Computed values

We ran PET-OMat-S (machine-learned potential) on Hf3S4Se2 (P-3m1, no. 164) (remark: doubtful: it includes the strain energy of another functional's geometry) and found that its E_f is -1.48 eV/atom.
We ran DFT (PBE) on Hf4CO3 (Pmmm) and found that its E_f is -1.91 eV/atom.
When Sn3Co5Au4 (P3m1, no. 156) is calculated with DFT (PBEsol), the E_f is 0.18 eV/atom.
We ran DFT (PBE) on ordered CdAl1.5In0.5Se4 (C2, no. 5) (remark: doubtful: it includes the strain energy of another functional's geometry) and found that its E_f is -0.75 eV/atom.
When TiS (P6_3/mmc, no. 194) is calculated with DFT (PBE) (remark: doubtful: it includes the strain energy of another functional's geometry), the E_f is -1.44 eV/atom. In experiments on it, the formation enthalpy is -65 kcal/mol (298 K).
We ran PET-OMAD-S (machine-learned potential) on AgNb (Pmma, no. 51) and found that its E_f is 0.29 eV/atom.
We ran DFT-LDA on ordered Cd0.125Zn0.875S0.75Te0.25 (P3m1, no. 156) (remark: doubtful: it includes the strain energy of another functional's geometry) and found that its E_f is -0.69 eV/atom.
We ran DFT (PBE) on omega-WB2 (remark: doubtful: it includes the strain energy of another functional's geometry) and found that its E_f is -0.33 eV/atom.
We ran WC on CdO (F-43m, no. 216) and found that its E_f is -1.06 eV/atom. Experiment gives CdO (monteponite, Fm-3m) a formation enthalpy of -61.7 kcal/mol (298 K).
When NbZrSrBaO6 (F-43m, no. 216) is calculated with DFT (PBEsol), the E_f is -3.18 eV/atom.
When VTa3O10 (Pm, no. 6) is calculated with r2SCAN meta-GGA, the E_f is -2.91 eV/atom.
When FePt2Co (P4/mmm) is calculated with DFT-LDA (remark: doubtful: it includes the strain energy of another functional's geometry), the E_f is -0.13 eV/atom.